Simulation summary

Formula & Space group & System & lab value & Functional & Result \\
\hline
CsBaBi & Pnma & - & - & r2SCAN+rVV10 & density 5.38 g/cc; signed distance to the hull of all other phases (positive above) -40 meV atom⁻¹; cohesive energy E$_{c}$ 2.78 eV atom⁻¹ \\
GeTcO4 & Cmmm & - & - & r2SCAN & density 6.35 g/cc; signed distance to the hull of all other phases (positive above) 29 meV atom⁻¹; cohesive energy E$_{c}$ 5.30 eV atom⁻¹ \\
CaCdSe$_{2}$ & P2/m & - & - & r2SCAN & density 4.71 g/cc; signed distance to the hull of all other phases (positive above) 107 meV atom⁻¹; cohesive energy E$_{c}$ 3.49 eV atom⁻¹ \\
AgPO$_{2}$F$_{2}$ & Pnma & no spin & - & r2SCAN+rVV10 & density 4.38 g/cc; cohesive energy E$_{c}$ 4.41 eV atom⁻¹ \\
Ti$_{7}$B$_{3}$ & C2/m & - & - & r2SCAN & density 4.57 g/cc; signed distance to the hull of all other phases (positive above) 28 meV atom⁻¹; cohesive energy E$_{c}$ 5.64 eV atom⁻¹; electronic DOS g(E$_{F}$) 0.49 per eV per atom \\
K2I3Cl & R-3m & - & - & r2SCAN & density 3.04 g/cc; signed distance to the hull of all other phases (positive above) 74 meV atom⁻¹; cohesive energy E$_{c}$ 2.38 eV atom⁻¹ \\
HfNbS & P4/nmm & - & - & r2SCAN & density 9.22 g/cc; signed distance to the hull of all other phases (positive above) 50 meV atom⁻¹; cohesive energy E$_{c}$ 6.33 eV atom⁻¹; electronic DOS g(E$_{F}$) 0.45 per eV per atom \\
CuMnFeO$_{4}$ & P4$_{1}$22 & - & - & r2SCAN & density 5.33 g/cc; signed distance to the hull of all other phases (positive above) 24 meV atom⁻¹; cohesive energy E$_{c}$ 4.87 eV atom⁻¹ \\
Ca$_{4}$GeSi$_{4}$O$_{14}$·5H$_{2}$O & P1 & - & - & r2SCAN+rVV10 & density 2.98 g/cc; signed distance to the hull of all other phases (positive above) 50 meV atom⁻¹; cohesive energy E$_{c}$ 5.16 eV atom⁻¹ \\
YSbSe$_{4}$ & Pnma & - & - & r2SCAN+rVV10 & density 5.84 g/cc; signed distance to the hull of all other phases (positive above) 40 meV atom⁻¹; cohesive energy E$_{c}$ 4.00 eV atom⁻¹ \\
Ru$_{4}$Si$_{5}$O$_{20}$ & C2 & - & - & r2SCAN+rVV10 & density 4.29 g/cc; cohesive energy E$_{c}$ 5.78 eV atom⁻¹ \\
Zr$_{7}$C$_{2}$ & P6$_{3}$/mmc & - & - & r2SCAN & density 6.29 g/cc; signed distance to the hull of all other phases (positive above) 35 meV atom⁻¹; cohesive energy E$_{c}$ 6.58 eV atom⁻¹; electronic DOS g(E$_{F}$) 0.43 per eV per atom \\
WMo2O7 & P21 & - & - & r2SCAN+rVV10 & density 7.13 g/cc; signed distance to the hull of all other phases (positive above) 15 meV atom⁻¹; cohesive energy E$_{c}$ 6.25 eV atom⁻¹; electronic DOS g(E$_{F}$) 0.14 per eV per atom \\
HgNi$_{3}$O$_{4}$ & P$\bar{3}$m1 & - & - & r2SCAN+U & density 8.43 g/cc; signed distance to the hull of all other phases (positive above) 24 meV atom⁻¹ \\
Mg$_{2}$Cr$_{5}$C$_{3}$ & Pm & - & - & r2SCAN & density 4.94 g/cc; signed distance to the hull of all other phases (positive above) 51 meV atom⁻¹; cohesive energy E$_{c}$ 4.32 eV atom⁻¹; electronic DOS g(E$_{F}$) 0.44 per eV per atom \\
Co3Ag3Sb4 & P21/m & - & - & r2SCAN+rVV10 & density 9.09 g/cc; signed distance to the hull of all other phases (positive above) 97 meV atom⁻¹; cohesive energy E$_{c}$ 3.55 eV atom⁻¹; electronic DOS g(E$_{F}$) 0.44 per eV per atom \\
RbVF$_{3}$ & P6$_{3}$cm & - & - & r2SCAN+U & density 3.81 g/cc \\
Sr$_{2}$SbF & P4$_{2}$/mmc & - & - & r2SCAN & density 4.30 g/cc; signed distance to the hull of all other phases (positive above) 142 meV atom⁻¹; cohesive energy E$_{c}$ 4.01 eV atom⁻¹ \\
HfS$_{2}$ & P6$_{3}$mc & - & HfS2 (P-3m1): density = 6.03 g/cm³ & r2SCAN+rVV10 & density 5.93 g/cc; cohesive energy E$_{c}$ 6.08 eV atom⁻¹ \\